Simulation summary

We ran r2SCAN+U on a neutral Mn monovacancy (V_Mn) in CaLaMnNbO6 (Pc, No. 7) (Mn-rich limit) and found that its defect formation energy is 3.37 eV.
When a neutral Al monovacancy (V_Al) in AlSeY2 (Cmcm, No. 63) (Al-rich limit) is calculated with DFT (r2SCAN), the defect formation energy is 2.19 eV.
When a neutral Ga monovacancy (V_Ga) in Ga5Pt3Sr2 (Ibam, No. 72) (Ga-rich limit) is calculated with DFT (r2SCAN), the defect formation energy is 1.68 eV.
When a neutral Ca monovacancy (V_Ca) in AgCaGe (C2/m, No. 12) (Ca-rich limit) is calculated with DFT (r2SCAN), the defect formation energy is 2.88 eV.
When a neutral Ag vacancy in AgZn6InTe8 (P-42m) (Ag-rich) is calculated with r2SCAN+rVV10, the defect formation energy is 0.54 eV.
When a neutral O monovacancy (V_O) in B2GeMgO6 (R-3, No. 148) (O-rich limit) is calculated with DFT (r2SCAN), the defect formation energy is 6.00 eV.
We ran r2SCAN+rVV10 on a neutral Zn monovacancy (V_Zn) in ordered ZnSe0.2S0.8 (I-4, No. 82) (Zn-rich limit) and found that its defect formation energy is 4.33 eV.
When a neutral N monovacancy (V_N) in Hf4N8Y3 (C2/m, No. 12) (N-rich limit) is calculated with DFT (r2SCAN), the defect formation energy is 3.39 eV.
When a neutral Ca monovacancy (V_Ca) in Ag3Ca4Sn (R-3m, No. 166) (Ca-rich limit) is calculated with DFT (r2SCAN), the defect formation energy is 1.61 eV.
We ran r2SCAN+rVV10 on a neutral Ga monovacancy (V_Ga) in ordered Ga0.5Al0.5Sb (I-42d, No. 122) (Ga-rich limit) and found that its defect formation energy is 2.70 eV.
When a neutral Se monovacancy (V_Se) in BaCdMgSe3 (Cmcm, No. 63) (Se-rich limit) is calculated with r2SCAN+rVV10, the defect formation energy is 2.35 eV.
We ran DFT (r2SCAN) on a neutral Cu monovacancy (V_Cu) in AgCdCuS4Si (Pc, No. 7) (Cu-rich limit) and found that its defect formation energy is 0.61 eV.
We ran DFT (r2SCAN) on a neutral Se monovacancy (V_Se) in stannite CuGaSe4Zn2 (Se-rich limit) and found that its defect formation energy is 3.28 eV.
When a neutral Fe monovacancy (V_Fe) in Fe7Ga6 (R-3m, No. 166) (Fe-rich limit) is calculated with DFT (r2SCAN), the defect formation energy is 0.90 eV.
We ran DFT (r2SCAN) on a neutral O monovacancy (V_O) in AlInO4Zn (R3m, No. 160) (O-rich limit) and found that its defect formation energy is 4.59 eV.
We ran r2SCAN+rVV10 on a neutral Ag monovacancy (V_Ag) in Ag2Cs2SnTe4 (C222, No. 21) (Ag-rich limit) and found that its defect formation energy is 0.46 eV.
When a neutral Ni monovacancy (V_Ni) in Ag2MnNiO4 (P2/m, No. 10) (Ni-rich limit) is calculated with r2SCAN+U, the defect formation energy is 4.27 eV.
We ran DFT (r2SCAN) on a neutral N monovacancy (V_N) in Ac3N2 (R-3m, No. 166) (N-rich limit) and found that its defect formation energy is 2.92 eV.
We ran DFT (r2SCAN) on a neutral O monovacancy (v_O) in O8Si2V3 (Cmce, No. 64) (O-rich limit) and found that its defect formation energy is 5.90 eV.
We ran r2SCAN+U on a neutral V vacancy in HfVO4 (P2/c) (V-rich) and found that its defect formation energy is 8.38 eV.
We ran DFT (r2SCAN) on a neutral O vacancy in FeAl2O4 (Fd-3m) (O-rich) and found that its defect formation energy is 6.42 eV.
When a neutral Se vacancy in Ho2GaSe (Cmcm) (Se-rich) is calculated with DFT (r2SCAN), the defect formation energy is 4.84 eV.
We ran DFT (r2SCAN) on a neutral Ag monovacancy (V_Ag) in Ag3TaTe4 (P-43m, No. 215) (Ag-rich limit) and found that its defect formation energy is 0.82 eV.
We ran DFT (r2SCAN) on a neutral O vacancy in TmVO3 (Pnma) (O-rich) and found that its defect formation energy is 6.29 eV.
We ran DFT (r2SCAN) on a neutral N vacancy in LaTi2N2 (Immm) (N-rich) and found that its defect formation energy is 4.67 eV.
When a neutral In vacancy in AgMg2InTe4 (I-42m) (In-rich) is calculated with DFT (r2SCAN), the defect formation energy is 3.52 eV.
When a neutral S monovacancy (V_S) in perovskite barium zirconium sulfide (Pnma, No. 62) (S-rich limit) is calculated with r2SCAN+rVV10, the defect formation energy is 3.27 eV.
When a neutral Cu monovacancy (V_Cu) in AsCu3Se4 (Pmn21, No. 31) (Cu-rich limit) is calculated with DFT (r2SCAN), the defect formation energy is 0.33 eV.
When a neutral La vacancy in LaAg2Bi2 (Cmcm) (La-rich) is calculated with DFT (r2SCAN), the defect formation energy is 3.71 eV.
When a neutral C monovacancy (V_C) in C3NbTa2 (Immm, No. 71) (C-rich limit) is calculated with DFT (r2SCAN), the defect formation energy is 0.49 eV.
When a neutral O monovacancy (V_O) in h-thulium manganite (O-rich limit) is calculated with DFT (r2SCAN), the defect formation energy is 3.93 eV.
We ran hybrid DFT (HSE06) on a neutral O vacancy in La4Al2O9 (P21/c) (O-rich) and found that its defect formation energy is 6.22 eV.